Calculated properties

gas-phase ion-pair formation e⁻ + IrCp(NMe3) → Ir(NMe3)⁺ (rearranged) + Cp⁻ + e⁻ | ωB97M-V//ωB97X-D3(BJ) (remark: not checked against measurements) | thermochemical threshold energy at 0 K: 7.63 eV
the gas-phase dissociative electron attachment e⁻ + GeH(OH)3 → Ge(OH)3⁻ + H | r2SCAN-D4//ωB97X-D3(BJ) (remark: not checked against measurements) | thermochemical threshold energy at 0 K: 0.98 eV
dissociative electron attachment to gas-phase AlCl2(OH) forming OH⁻ and AlCl2 | r2SCAN-D4//ωB97X-D3(BJ) (remark: not checked against measurements) | thermochemical threshold energy at 0 K: 3.61 eV
the gas-phase ion-pair formation e⁻ + MoCl5(AsH3) → MoCl4(AsH3)⁺ + Cl⁻ + e⁻ | ωB97M-V//ωB97X-D3(BJ) (remark: not checked against measurements) | thermochemical threshold energy at 0 K: 6.64 eV
gas-phase electron-impact dissociative ionization e + TaHCl → TaH⁺ + Cl + 2e | CCSD(T)//ωB97X-D3(BJ) (remark: not checked against measurements; a ground state's spin is unsure) | thermochemical threshold energy at 0 K: 12.04 eV
gas-phase dissociative electron attachment e⁻ + B(iPr)Cl2 → BCl2⁻ + iPr | CCSD(T)//ωB97X-D3(BJ) (remark: not checked against measurements) | thermochemical threshold energy at 0 K: 2.81 eV
gas-phase dissociative ionization e⁻ + Hf(CH2SiMe3)Cl3 → Hf(CH2SiMe3)Cl2⁺ (rearranged) + Cl + 2 e⁻ | B2GP-PLYP-D3(BJ)//ωB97X-D3(BJ) (remark: not checked against measurements) | thermochemical threshold energy at 0 K: 11.09 eV
dissociative attachment of a free electron to RuOCl2 (gas phase, products RuOCl⁻ and Cl) | r2SCAN-D4//ωB97X-D3(BJ) (remark: not checked against measurements; a ground state's spin is unsure) | thermochemical threshold energy at 0 K: 1.29 eV
gas-phase ion-pair formation e⁻ + AlH3(NMe3) → AlH2(NMe3)⁺ + H⁻ + e⁻ | r2SCAN-D4//ωB97X-D3(BJ) (remark: not checked against measurements) | thermochemical threshold energy at 0 K: 8.28 eV
dissociative attachment of a free electron to Ir(O)H2 (gas phase, products Ir(O)H⁻ and H) | B2GP-PLYP-D3(BJ)//ωB97X-D3(BJ) (remark: not checked against measurements) | thermochemical threshold energy at 0 K: 0.80 eV
gas-phase electron-impact dissociative ionization RuH(PF3)3 + e⁻ → PF3⁺ + RuH(PF3)2 + 2e⁻ | PBE0-D3(BJ)//ωB97X-D3(BJ) (remark: not checked against measurements) | thermochemical threshold energy at 0 K: 12.93 eV
the gas-phase dissociative ionization e⁻ + CHClBr → CClBr + H⁺ + 2 e⁻ | CCSD(T)//ωB97X-D3(BJ) (remark: not checked against measurements) | thermochemical threshold energy at 0 K: 17.23 eV
ion-pair production in the gas phase (e + C2F3Cl → CFCl⁺ + CF2⁻ + e), parent molecule: chlorotrifluoroethylene | ωB97M-V//ωB97X-D3(BJ) (remark: not checked against measurements) | thermochemical threshold energy at 0 K: 13.40 eV
the gas-phase dissociative electron attachment e⁻ + Zr(MeCp)Me → Zr(MeCp) + CH3⁻ | PBE0-D3(BJ)//ωB97X-D3(BJ) (remark: not checked against measurements; a ground state's spin is unsure) | thermochemical threshold energy at 0 K: 3.03 eV
gas-phase ion-pair formation e⁻ + SiH(OEt) → SiH⁻ + OEt⁺ (rearranged) + e⁻ | r2SCAN-D4//ωB97X-D3(BJ) (remark: not checked against measurements) | thermochemical threshold energy at 0 K: 9.37 eV
the gas-phase dissociative electron attachment e⁻ + COCl2 → CCl2 + O⁻ | r2SCAN-D4//ωB97X-D3(BJ) (remark: not checked against measurements) | thermochemical threshold energy at 0 K: 5.83 eV
gas-phase dissociative ionization e⁻ + Se(OMe)2 → Se(OMe)⁺ + OCH3 + 2 e⁻ | CCSD(T)//ωB97X-D3(BJ) (remark: not checked against measurements) | thermochemical threshold energy at 0 K: 11.25 eV
gas-phase dissociative electron attachment e⁻ + InMe(iBu) → InMe + iBu⁻ | CCSD(T)//ωB97X-D3(BJ) (remark: not checked against measurements) | thermochemical threshold energy at 0 K: 0.84 eV
dissociative electron attachment to gas-phase GeCl2 yielding Cl⁻ and GeCl | PBE0-D3(BJ)//ωB97X-D3(BJ) (remark: not checked against measurements) | thermochemical threshold energy at 0 K: 0.55 eV
gas-phase dissociative ionization e⁻ + GaMe(O2CH) → GaMe + O2CH⁺ (rearranged) + 2 e⁻ | PBE0-D3(BJ)//ωB97X-D3(BJ) (remark: not checked against measurements) | thermochemical threshold energy at 0 K: 10.74 eV
polar dissociation of an isolated MoBr(CO) molecule to Mo(CO)⁺ and Br⁻ by electron impact | B2GP-PLYP-D3(BJ)//ωB97X-D3(BJ) (remark: not checked against measurements) | thermochemical threshold energy at 0 K: 7.31 eV
gas-phase dissociative electron attachment e⁻ + EtSH → CH2SH⁻ + CH3, parent molecule: ethanethiol | B2GP-PLYP-D3(BJ)//ωB97X-D3(BJ) (remark: not checked against measurements) | thermochemical threshold energy at 0 K: 2.98 eV
the gas-phase ion-pair formation e⁻ + WCl5(NHMe2) → WCl5⁻ + HNMe2⁺ + e⁻ | r2SCAN-D4//ωB97X-D3(BJ) (remark: not checked against measurements) | thermochemical threshold energy at 0 K: 6.11 eV
dissociative electron attachment to gas-phase GeH(CF3) forming CF3⁻ and GeH | CCSD(T)//ωB97X-D3(BJ) (remark: not checked against measurements) | thermochemical threshold energy at 0 K: 0.94 eV